First-principles data

crystal; symmetry; case; functional; remark; result
InAl7N8; Cm; substitutional germanium on the indium site, an ordered alloy; HSE; this method missed its lab check; "highest stable charge state 1 e; lower end of the stable charge-state range 0.00 e"
tetragonal PbTiO3; P4mm; interstitial F; HSE; "a lower state may be missing; the guest may have taken a host atom's site; this method missed its lab check"; highest stable charge state 1 e
hexagonal BN; -; substitutional fluorine on the nitrogen site; r2SCAN+rVV10 with HSE06 band edges; -; "highest stable charge state 2 e; lower end of the stable charge-state range -1 e"
HfSiO4; I4_1/amd; substitutional boron on the silicon site; r2SCAN with HSE06 band edges; this method missed its lab check; "highest stable charge state 1 e; lower end of the stable charge-state range -1 e"
cubic Y2O3; -; interstitial copper atom; DD-RSH-CAM; "a lower state may be missing; the carriers may be the host's own; a charge may not be stable; a further charge may be stable; this method missed its lab check"; highest stable charge state 3 e
Cu2O; Pn-3m; C on Cu's site; HSE; a further charge may be stable; "highest stable charge state 1 e; lower end of the stable charge-state range 0.00 e"
diamond-cubic Ge; Fd-3m; interstitial P; r2SCAN with HSE06 band edges; "a lower state may be missing; this method missed its lab check"; "highest stable charge state 1 e; lower end of the stable charge-state range -1 e"
GaAl7N8; Cm; Cd on Al's site, an ordered alloy, on the 2a site with 4 N neighbours at a mean 1.90 Å; HSE; "a lower state may be missing; a further charge may be stable; not checked against measurements"; "highest stable charge state 1 e; lower end of the stable charge-state range -1 e"